r2SCAN+rVV10 gives the 180° domain wall on (11-20) in wurtzite MgS (the armchair inversion boundary, at -3% biaxial strain across the polar axis) (remark: this method missed its lab check) a domain-wall expansion (wall-normal) of 9 pm.
r2SCAN+rVV10 predicts that the 180° domain wall on (31-40) in wurtzite GaN (an IDB* with a kink every 3½ cells, whose step moves those kinks) (remark: this method missed its lab check) has a domain-wall expansion (wall-normal) of 5 pm.
r2SCAN+rVV10 predicts that the (31-40)-plane 180° domain wall of wz-AlN (an IDB* with a kink every 3½ cells, whose step moves those kinks, at -3% biaxial strain across the polar axis) (remark: this method missed its lab check) has a domain-wall expansion (wall-normal) of 3 pm.
r2SCAN+rVV10 predicts that the 180° domain wall on (10-10) in wurtzite SiC (the zigzag inversion boundary IDB*, at +4% biaxial strain across the polar axis) (remark: this method missed its lab check) has a domain-wall expansion (wall-normal) of 4 pm.
r2SCAN+rVV10 predicts that the 180° domain wall on (10-10) in wurtzite CdS (the zigzag inversion boundary IDB*) (remark: this method missed its lab check) has a domain-wall expansion (wall-normal) of 10 pm.
r2SCAN+rVV10 predicts that the 180° domain wall on (11-20) in wurtzite MgTe (the armchair inversion boundary, at -3% biaxial strain across the polar axis) (remark: this method missed its lab check) has a domain-wall expansion (wall-normal) of 10 pm.